Computed values

Compound & Symmetry & System & Method & Remark & Result \\
\hline
Mg2Ti2Pt3 & No. 139 & (001) surface & DFT (PBEsol) & - & surface energy 0.8 J/m² \\
vanadyl arsenate & No. 85 & - & r2SCAN+rVV10 & - & energy of formation -1.9 eV per atom \\
Cs3La4AgTe8 & R3m & - & DFT (r2SCAN) & - & volume 44 Å³ per atom \\
BiIn2O3F3 & P2/c & - & DFT (r2SCAN) & - & shear modulus 38 GPa; Young's modulus 100 GPa \\
LaNb3O9 & No. 12 & (201) surface & DFT (PBEsol) & - & ionization potential 6.0 eV \\
RaBa12O6(O2)7 & No. 139 & (001) surface & DFT (r2SCAN) & - & semilocal ionisation energy 2.54 eV; semilocal electron affinity 0.58 eV \\
Bi7RuO8(NO3)8 & No. 8 & - & r2SCAN+rVV10 & - & volume 13 Å³ per atom \\
Pt2CuAl & No. 123 & (111) surface & DFT (r2SCAN) & - & adsorption energy of whole CO2 in r2SCAN -0.29 eV \\
ThGe & No. 109 & (103) surface & DFT (r2SCAN) & - & surface energy 0.9 J/m² \\
Co3ZnC & Pm-3m & - & DFT (r2SCAN) & - & volume 10 Å³ per atom \\
HfV9O25 & No. 2 & - & r2SCAN+U & - & volume 13 Å³ per atom \\
TaNi4Be & R3m & (10-17) surface, no spin & DFT (r2SCAN) & - & surface energy 2.8 J/m² \\
LiRh4In5 & No. 65 & - & r2SCAN+rVV10 & - & density 10.03 g/cm³; energy above competing phases 39 meV/atom; cohesive energy 4.30 eV/atom; states at Fermi level 0.40 per eV per atom \\
Mo13N24 & No. 187 & - & r2SCAN+rVV10 & - & theoretical band gap 0.0 eV \\
Ti2MnCu2Zn2 & No. 139 & (001) surface & DFT (r2SCAN) & - & work function 4.1 eV \\
GaAl2Te3 & No. 36 & - & hybrid DFT (HSE06) & - & theoretical band gap 2.2 eV \\
Sr4Ti4CN7 & No. 111 & - & DFT (r2SCAN) & - & bulk modulus 127 GPa \\
Zn2Si3O8 & No. 212 & - & DFT (r2SCAN) & - & energy above competing phases 112 meV/atom \\
Cs2CuAu2 & No. 64 & - & r2SCAN+rVV10 & - & density 8.14 g/cm³; energy above competing phases 156 meV/atom; cohesive energy 2.76 eV/atom; states at Fermi level 0.36 per eV per atom \\
NaMo2O5 & No. 12 & - & DFT (r2SCAN) & - & bulk modulus 125 GPa \\
La2Ru2Ga3 & P-1 & - & DFT (r2SCAN) & - & energy of formation -0.6 eV per atom \\
AgMg8Cd7Te16 & No. 1 & - & DFT (r2SCAN) & - & density 4.74 g/cm³; energy above competing phases 27 meV/atom; cohesive energy 2.64 eV/atom; states at Fermi level 0.30 per eV per atom \\
Mo2Sn30Ge15Si15Bi2 & No. 1 & - & DFT (r2SCAN) & the magnetic order is undecided & largest atomic moment 2.13 μB; magnetisation 0.00 T; lead of parallel spins over the best other order -2 meV per magnetic atom \\
NaHg2InTe4 & No. 121 & - & r2SCAN+rVV10 & - & energy of formation -0.4 eV per atom \\